Computed values

SiH$_{2}$(OCH$_{3}$)$_{2}$(g) + SiH$_{4}$(g) → 2 SiH$_{3}$OCH$_{3}$(g)
functional: CCSD(T)//ωB97X-D3(BJ)
remark: not checked against measurements; part of the path wasn't followed, so the barrier may be higher
enthalpy of the singlet transition state relative to the separated reactants at 298 K: 106.4 kJ mol⁻¹

the gas-phase oxygen transfer IrH(PF3)3 + N2O → IrH(O)(PF3)3 + N2
functional: ωB97M-V//ωB97X-D3(BJ)
remark: this method missed its lab check on activation energies; strong spin-orbit coupling is left out; a far lower saddle may exist
H(TS) − H(separated reactants) at 298 K for triplet step 2 of 2: 158.2 kJ mol⁻¹

gas-phase protolysis Ru(dmpd)2 + HI → Ru(dmpd)I + Hdmpd, Hdmpd: 2,4-dimethyl-1,3-pentadiene, dmpd: 2,4-dimethylpentadienyl
functional: PW6B95-D3(BJ)//ωB97X-D3(BJ)
remark: the same calculation in ωB97M-V missed its lab check on activation energies
singlet TS enthalpy at 298 K with respect to the isolated reactants (step 1 of 2): 0.9 kJ mol⁻¹

O-transfer channel of the gas-phase Ir(CH$_{2}$CHCH$_{2}$)(CO)$_{3}$ + N$_{2}$O reaction leading to IrO(CH$_{2}$CHCH$_{2}$)(CO)$_{3}$ + N$_{2}$
functional: r2SCAN-D4//ωB97X-D3(BJ)
remark: the same calculation in ωB97M-V missed its lab check on activation energies; a far lower saddle may exist
singlet TS enthalpy at 298 K with respect to the isolated reactants (step 2 of 2): 5.5 kJ mol⁻¹

gas-phase ligand exchange Ta((CH3)3CN)(N(CH3)2)3 + BH3 → TaH((CH3)3CN)(N(CH3)2)2 + BH2N(CH3)2
functional: PW6B95-D3(BJ)//ωB97X-D3(BJ)
remark: not checked against measurements
singlet TS enthalpy at 298 K with respect to the isolated reactants (step 2 of 2): -89.7 kJ mol⁻¹

gas-phase ligand exchange between Ti(CH$_{3}$)Cl$_{3}$ and AlH(CH$_{3}$)$_{2}$ to form TiHCl$_{3}$ and Al(CH$_{3}$)$_{3}$
functional: PW6B95-D3(BJ)//ωB97X-D3(BJ)
remark: not checked against measurements
singlet TS enthalpy at 298 K with respect to the isolated reactants (step 1 of 2): -16.2 kJ mol⁻¹

gas-phase ligand exchange Ti(N(CH3)2)2Cl2 + SiH2Cl2 → Ti(N(CH3)2)Cl3 + SiH2ClN(CH3)2
functional: PBE0-D3(BJ)//ωB97X-D3(BJ)
remark: not checked against measurements; a lower saddle may exist
singlet TS enthalpy at 298 K with respect to the isolated reactants (step 1 of 2): 9.2 kJ mol⁻¹

the gas-phase ligand exchange TiBr4 + TiCl4 → TiBr3Cl + TiBrCl3
functional: r2SCAN-D4//ωB97X-D3(BJ)
remark: not checked against measurements
singlet TS enthalpy at 298 K with respect to the isolated reactants (step 1 of 2): 18.5 kJ mol⁻¹